Computed values

| compound | system | method | remark | result |
|---|---|---|---|---|
| gas-phase reaction MoCl5 + Si(NH2)(OSiH3)3 → Mo(NHSi(OSiH3)3)Cl4 + HCl | second reactant: a molecular model of an amino group on oxide; surface modeled: silicon oxynitride | ωB97X-D3(BJ) | - | distance between the newly bonded Mo and N atoms in the first product 1.86 Å; Mayer bond order of the new Mo-N bond in the first product 1.28; first product's Hirshfeld charge on molybdenum 0.72 e; r_H–Cl (new bond in product 2) 1.28 Å; Mayer bond order (MBO) of the newly formed H–Cl bond in the second product 0.99 |
| gas-phase protolysis MoH2Cp2 + N2H4 → MoH2(NH2NH)Cp + CpH | - | ωB97X-D3(BJ) | - | distance between the newly bonded Mo and N atoms in the first product 1.93 Å; Mayer bond order of the new Mo-N bond in the first product 1.26; first product's Hirshfeld charge on molybdenum 0.38 e; r_H–C (new bond in product 2) 1.11 Å; Mayer bond order (MBO) of the newly formed H–C bond in the second product 0.92 |
| protonolysis reaction MoCl5(g) + N2H4(g) → Mo(NH2NH)Cl4(g) + HCl(g) | - | ωB97X-D3(BJ) | - | distance between the newly bonded Mo and N atoms in the first product 1.97 Å; Mayer bond order of the new Mo-N bond in the first product 1.65; first product's Hirshfeld charge on molybdenum 0.67 e; r_H–Cl (new bond in product 2) 1.28 Å; Mayer bond order (MBO) of the newly formed H–Cl bond in the second product 0.99 |
| gas-phase ligand exchange between Mo(N(CH3)2)4 and SiH4 yielding Mo(N(CH3)2)3(SiH3) and HN(CH3)2 | - | ωB97X-D3(BJ) | - | length of the reacting Mo–N bond in the first reactant 1.93 Å; Mayer bond order (MBO) of the reactive Mo–N bond in the first reactant 0.96; Hirshfeld atomic charge on molybdenum in reactant 1 0.64 e; H–Si bond length (reacting bond, second reactant) 1.48 Å; H-Si Mayer BO (reacting bond, reactant 2) 0.96 |
| product complex of the gas-phase silylation Mo(N(CH3)2)4 + SiH4 → Mo(N(CH3)2)3(SiH3) + HN(CH3)2 | singlet | ωB97X-D3(BJ) | - | Mo-N bond length (bond that breaks during the reaction) 2.43 Å; Mayer bond order for the molybdenum–nitrogen bond that undergoes cleavage in the reaction 0.29; H-Si bond length (bond that breaks during the reaction) 2.81 Å; Mayer bond order for the hydrogen–silicon bond that undergoes cleavage in the reaction 0.00; r_Mo–Si (bond formed during the reaction) 2.50 Å; Mo–Si Mayer BO (bond made in the reaction) 0.99 |
| gaseous Mo(NtBu) | name: (tert-butylimido)molybdenum | ωB97X-D3(BJ) | a ground state's spin is unsure | r(Mo-N) 1.665 Å |
| gas-phase reaction MoOCl4 + Si(NH2)(OSiH3)3 → MoO(NH2)Cl3 + SiCl(OSiH3)3 | second reactant: a molecular model of an amino group on oxide; surface modeled: silicon oxynitride | ωB97X-D3(BJ) | - | distance between the newly bonded Mo and N atoms in the first product 1.90 Å; Mayer bond order of the new Mo-N bond in the first product 1.32; first product's Hirshfeld charge on molybdenum 0.84 e; r_Si–Cl (new bond in product 2) 2.06 Å; Mayer bond order (MBO) of the newly formed Si–Cl bond in the second product 1.12; Hirshfeld charge of the reaction-site Si atom in the second product 0.57 e |
| gaseous Mo(NtBu)Br2⁻ | quartet, anion of: dibromo(tert-butylimido)molybdenum | ωB97X-D3(BJ) | a ground state's spin is unsure | r(Mo-N) 1.754 Å; Mo(center)–Br(ligand) distance 2.543 Å; bromine–molybdenum–bromine angle 110 degrees; smallest ∠(Br–Mo–N) 120 degrees; largest Br–Mo–N bond angle 121 degrees |